Calculated properties

We ran r²SCAN + T-matrix and Boltzmann transport on Sb_Zn in ZnInGaO4 (space group R3m) (ordered structure, +3 charge state, defect concentration 1×10²⁰ cm⁻³, electron-phonon scattering neglected) (remark: this method missed its lab check on dopants that give free carriers; the defect's scattering is probably a little low; the real, disordered material conducts heat much less well) and found that its phonon thermal conductivity normal to the c-axis at room temperature is 19.6 W/m-K and its c-axis lattice thermal conductivity κ_L at room temperature is 15.2 W/m-K. When Se_C in 3C-SiC (space group F-43m) (q = +1, 1 unpaired spin, defect density 1e20 cm⁻³, without phonon-carrier scattering) is calculated with r²SCAN + T-matrix and Boltzmann transport (remark: this method missed its lab check on dopants that give free carriers; the defect's scattering is probably a little low; leaves out scattering by the defect's spin or reorientation; may not be converged in the phonon mesh; sensitive to a small gap between the defect's levels), the κ_L (300 K, defect IFC perturbation only) is 334 W/m-K. When the O vacancy in monoclinic HfO2 (3-fold O site, neutral charge state, orientationally averaged) is calculated with PBEsol (partly with r²SCAN force constants) + T-matrix and Boltzmann transport (remark: the same calculation in r2SCAN missed its lab check; the host's anharmonic force constants fit less well than usual; a lower structure may have been missed; this charge state may not be the stable one), the lattice contribution to the thermal conductivity at room temperature with 1 × 10¹⁷ defects per cm³ is 13.1 W/m-K, the lattice thermal conductivity at room temperature for a defect concentration of 1 × 10¹⁸ cm⁻³ is 13.1 W/m-K, the lattice thermal conductivity (LTC) with 1 × 10^19 defects/cm^3 at room temperature is 12.9 W/m-K, the lattice thermal conductivity (LTC) with 1 × 10^20 defects/cm^3 at room temperature is 11.5 W/m-K and the 300 K lattice thermal conductivity at a defect density of 1E21 cm-3 is 7.27 W/m-K. When P_O in wurtzite BeO (space group P63mc) (direction-averaged, q = -1, n_def = 1e20 cm⁻³, carrier-phonon scattering not included) is calculated with HSE06 (partly with r²SCAN force constants) + T-matrix and Boltzmann transport (remark: the same calculation in r2SCAN missed its lab check on dopants that give free carriers; the defect's scattering is probably a little low; the change in the bonds probably reaches beyond the atoms calculated), the κ_L (300 K, defect IFC perturbation only) is 206 W/m-K. When interstitial O in C (space group Fd-3m) (neutral, 1e20 defects/cm³) is calculated with r²SCAN + T-matrix and Boltzmann transport (remark: this method missed its lab check; rough, as an atom is too loosely held to be harmonic), the κ_L (300 K, massless defect, IFC perturbation only) is 925 W/m-K. When Cr_Al in sapphire (Al2O3) (1×10^20 uncharged defects per cm³, each with 3 unpaired electrons) is calculated with r²SCAN + T-matrix and Boltzmann transport (remark: this method missed its lab check; leaves out scattering by the defect's spin or reorientation), the phonon thermal conductivity normal to the c-axis at room temperature is 36.8 W/m-K and the c-axis lattice thermal conductivity κ_L at room temperature is 38.1 W/m-K. When Ag_In in zinc-blende InP (space group F-43m) (N_defect = 1e20 cm^-3, charge state -2, free-carrier scattering omitted) is calculated with HSE06 (partly with r²SCAN force constants) + T-matrix and Boltzmann transport (remark: the same calculation in r2SCAN missed its lab check on dopants that give free carriers; the change in the bonds probably reaches beyond the atoms calculated), the lattice thermal conductivity at room temperature with defect scattering from the mass difference only is 70.6 W/m-K. We ran HSE06 (partly with r²SCAN force constants) + T-matrix and Boltzmann transport on La_Al in wurtzite AlN (space group P63mc) (uncharged defects at 1E20/cm3, mean over crystal directions) (remark: the same calculation in r2SCAN missed its lab check; from a small supercell, whose images affect the defect strongly) and found that its lattice thermal conductivity at room temperature with defect scattering from the mass difference only is 132 W/m-K and its κ_L (300 K, defect IFC perturbation only) is 140 W/m-K. When interstitial As in BN (space group F-43m) (charge -1, no free-carrier scattering, 1e20 defects/cm³) is calculated with r²SCAN + T-matrix and Boltzmann transport (remark: this method missed its lab check on dopants that give free carriers; the defect's scattering is probably a little low), the κ_L (300 K, massless defect, IFC perturbation only) is 370 W/m-K. When Hf_Ga in alpha-Ga2O3 (space group R-3c) (q = +1, without phonon-carrier scattering, orientational average) is calculated with r²SCAN + T-matrix and Boltzmann transport (remark: this method missed its lab check on dopants that give free carriers; the defect's scattering is probably a little low), the lattice contribution to the thermal conductivity at room temperature with 1 × 10¹⁷ defects per cm³ is 16.3 W/m-K, the lattice thermal conductivity at room temperature for a defect concentration of 1 × 10¹⁸ cm⁻³ is 16.3 W/m-K, the lattice thermal conductivity (LTC) with 1 × 10^19 defects/cm^3 at room temperature is 15.9 W/m-K, the lattice thermal conductivity (LTC) with 1 × 10^20 defects/cm^3 at room temperature is 13.8 W/m-K and the 300 K lattice thermal conductivity at a defect density of 1E21 cm-3 is 8.56 W/m-K. When Au_Mg in MgO (space group Fm-3m) (N_defect = 1e20 cm^-3, charge state -1, free-carrier scattering omitted) is calculated with HSE06 (partly with r²SCAN force constants) + T-matrix and Boltzmann transport (remark: the same calculation in r2SCAN missed its lab check on dopants that give free carriers; the defect's scattering is probably a little low; may not be converged in the phonon mesh), the κ_L (300 K, defect IFC perturbation only) is 41.3 W/m-K. When H_As in cubic GaAs (off-centre H configuration, q = +2, n_def = 1 × 10^20 cm^-3, phonon–electron scattering omitted) is calculated with HSE06 (partly with r²SCAN force constants) + T-matrix and Boltzmann transport (remark: the same calculation in r2SCAN missed its lab check on dopants that give free carriers; the defect's scattering is probably a little low; rough, as an atom is too loosely held to be harmonic), the κ_ph at room temperature for a 20 nm phonon-boundary scattering length is 4.59 W/m-K, the κ_ph at room temperature for a 100 nm phonon-boundary scattering length is 7.22 W/m-K and the κ_ph at room temperature for a 1000 nm phonon-boundary scattering length is 10.2 W/m-K. When As_P in B3 AlP (with 1 × 10²⁰ cm⁻³ of charge-neutral defects) is calculated with HSE06 (partly with r²SCAN force constants) + T-matrix and Boltzmann transport (remark: the same calculation in r2SCAN missed its lab check), the κ_ph at room temperature for a 20 nm phonon-boundary scattering length is 11.9 W/m-K, the κ_ph at room temperature for a 100 nm phonon-boundary scattering length is 25.2 W/m-K and the κ_ph at room temperature for a 1000 nm phonon-boundary scattering length is 43.6 W/m-K. We ran r²SCAN + T-matrix and Boltzmann transport on N_Ge in zinc-blende GeSi (chemically ordered cell, net defect charge -1, N relaxes away from the substitutional site, carrier scattering of phonons omitted) (remark: this method missed its lab check on dopants that give free carriers; rough, as it's largely extrapolated to long waves; the real, disordered material conducts heat much less well; its structure depends on the supercell's size) and found that its 300 K lattice thermal conductivity at a defect density of 1E21 cm-3 is 9.11 W/m-K. We ran HSE06 (partly with r²SCAN force constants) + T-matrix and Boltzmann transport on Ge on Sb's site in zinc-blende GaSb (space group F-43m) (charge -1, no free-carrier scattering, 1e20 defects/cm³) (remark: the same calculation in r2SCAN missed its lab check on dopants that give free carriers; the defect's scattering is probably a little low) and found that its κ_L (300 K, defect IFC perturbation only) is 38.3 W/m-K.